Simulation summary

PBEsol on r2SCAN+rVV10 geometries run on isolated slab with 6 metal-atom layers built from bulk non-polar Pbcn HfO2 in the (001) orientation, indexed on a 4.9 × 5.7 × 5.2 Å cell, with 2 H2O taken up on each face per 28 Å² cell (remark: not checked against measurements; sensitive to the arrangement of H) finished: absolute difference in E_vac between the top and bottom surfaces = 0.00 eV